compound  symmetry  functional  formation energy [eV per atom]
BiCuO2  R-3m  DFT-PBEsol  -0.84
rhombohedral Mg2PtGaO6  R3, #146  DFT-PBEsol  -1.74